Simulation summary

Formula	Space group	System	Method	Remark	Result
NTa	P-62m	Ir solute, chemical-potential range limited by precipitation of the pure elements or by vacancies forming spontaneously, without other compounds as competing phases	PBEsol on r²SCAN geometries	the same calculation in r2SCAN missed its lab check; may not be converged with the cell's size; this route is in doubt	equilibrium activation energy for diffusion by the Ta vacancy mechanism, relative to its most stable site (Ta-rich limit) 6.53 eV; equilibrium activation energy for diffusion by the Ta vacancy mechanism, relative to its most stable site (N-rich limit) 3.84 eV
CTa2	P-3m1	Nb solute, chemical-potential range limited by precipitation of the pure elements or by vacancies forming spontaneously, without other compounds as competing phases	r2SCAN	this method missed its lab check	equilibrium activation energy for diffusion by the Ta vacancy mechanism, relative to its most stable site (Ta-rich limit) 8.58 eV; equilibrium activation energy for diffusion by the Ta vacancy mechanism, relative to its most stable site (C-rich limit) 7.48 eV